| crystal | symmetry | system | functional | remark | result |
|---|---|---|---|---|---|
| a-InGaZnO₄ terminated by OH at an areal density of 6.9 nm⁻² | - | band of the O-H stretch of hydrogen-bonded OH bonded to two Zn (one mode per cell) at the reacting site before the step O-H* + O-AlMe2* → (O)2AlMe* + CH4 (earlier: AlMe3 monomer binds at O-H and loses Me as CH4), cell area 1.2 nm² | r²SCAN+rVV10 | not checked against measurements; one small patch, and a learned potential made the glass; noisy force constants | infrared intensity (per cell, field normal to the surface) 24 km/mol |
| face-centred cubic Cu(111) / O / face-centred cubic Cu(111) stack with O at 15.1 × 10¹⁴ cm⁻² | - | stack given from the bottom upwards, close-packed rows parallel, two leads in alignment | DFT-PBEsol | the same calculation in r2SCAN missed its lab check; an idealized interface; the parted faces rebuild | work of separation (at the weakest cut) 0.86 J/m² |
| monoclinic HfO₂ | P2₁/c, no. 14 | W-Ba pair (W_Hf–Ba_Hf), charge +1, spin 1/2, about C1 symmetry, nucleus: Ba with 8 O at 2.41 to 3.27 Å, part of the defect, 4.43 Å from the atom with the most spin | PBEsol on HSE06 geometries | a lower, rearranged state exists; the isotropic part lacks core polarization | isotropic ¹³⁷Ba hyperfine coupling a 72.7 MHz; axial ¹³⁷Ba hyperfine coupling b (A∥ = a + 2b) 32.0 MHz |
| fully passivated Si(100)-2×1 with one NH₂ on each dimer atom along one side of the row and one H on each along the other | - | band of the symmetric Si-N stretch of NH bonded to two Si (mixed with the rock of CH3 bonded to Si; Si-C stretch of CH3 bonded to Si; one mode per cell) at the reacting site after the step N-H* + SiMe3(NMe2) → N-SiMe3* + HNMe2, cell area 1.2 nm² | DFT-PBEsol | the product may have lower forms | harmonic wavenumber 650 cm-1 |
| β-Si₃N₄(0001) (NH₂: 6.0 nm⁻², NH: 6.0 nm⁻²) | - | band of the twist of CH2 bonded to two C (mixed with the bend of NH bonded to two Si; the lower in wavenumber of 2 such; one mode per cell) at the reacting site after the step Ru(chd)(CO)3 → Ru(chd)(CO)2* + CO (chd = 1,3-cyclohexadiene), cell area 1.5 nm² | DFT-PBEsol | such values missed their lab check in r2SCAN+rVV10; the product may have lower forms | harmonic wavenumber 1143 cm-1 |
| argutite (GeO₂) | - | Cr-for-Ge substitution (Cr_Ge), total magnetic moment 2 μB for q = 0 and 3 μB for q = -1 | DD-r²SCAN | - | transition level above valence band (0/-1) 1.74 eV; transition level below conduction band (0/-1) 3.26 eV |
| hydroxyl-terminated wurtzite ZnO(0001) with bridging OH at a surface density of 5.6 nm⁻² | - | surface Zn atom (bonded to 3 O, and to Cl of the adsorbate; 1.3 Å below the adsorbate-free surface's top heavy atom; one of 2 alike) beside reacted AlCl3 (split into AlCl2 (on O and Zn) and Cl (on Zn)), coverage = 0.92/nm2 | r²SCAN+rVV10 | the slab has an unscreened polarization field; other products may be lower | shortest bond length Zn-O 1.94 Å; longest bond length Zn-O 1.97 Å; bond length Zn-Cl (to the adsorbate) 2.37 Å |
| clean MgO(100) slab | - | ligand transfer O* + Hacnac → O-H* + acnac* (acnac = 4-iminopent-2-en-2-olate), which hands acnac to a top Mg atom (originally bonded to 5 O), 1.41 nm² surface cell | RPBE//r²SCAN+rVV10 | not checked against measurements; the ligand ends on another atom | reaction energy (from the separated reactants to the product) 0.35 eV |
| near-interfacial V_O defect with one F atom added, a-La₂O₃ on a-SiO₂ | - | a-SiO₂ side of interface 1, d = 0.3 Å | DFT-HSE06 | one site in one model; not checked against measurements | passivation reaction energy (negative if exothermic) exchanging atoms with F2 molecules (Fermi level at mid-gap of amorphous La2O3) -5.79 eV; passivation reaction energy (negative if exothermic) from HF, releasing 1/2 H2 (Fermi level at mid-gap of amorphous La2O3) -2.89 eV |
| Si₂H₆* → SiH₃SiH₂* + H* over Ni-terminated δ-Ni₂Si(100) (axes b < a < c) in the presence of 13.4 Si per nm² | - | surface cell area 1.05 nm² | harmonic transition-state theory on RPBE//rev-vdW-DF2 | the surface itself rearranges; the reactant is unbound in this method, so this means little | log10 of the forward rate constant in s⁻¹ (200 °C) 5.8; log10 of the forward rate constant in s⁻¹ (300 °C) 6.9; log10 of the forward rate constant in s⁻¹ (400 °C) 7.6 |
| IrO₂ | P4₂/mnm, no. 136 | solute Ta atoms, chemical potentials bounded by the elemental phases or spontaneous vacancy formation, competing compounds not considered | DFT-r2SCAN | not checked against measurements; this route is in doubt | equilibrium activation energy of diffusion as an interstitial, from its most stable site (Ir-rich) 6.86 eV; equilibrium activation energy of diffusion as an interstitial, from its most stable site (O-rich) 9.72 eV |
| MoSi₂ | I4/mmm, no. 139 | interstitial Mo (Moᵢ) | DFT-r2SCAN | not checked against measurements; its lowest form is Mo on Si's site plus Si interstitial; may not be converged with the cell's size | effective formation energy (stoichiometric crystal at 300 °C) 8.89 eV; binding energy (positive if they attract) (Mo on Si's site and Si interstitial) 1.48 eV |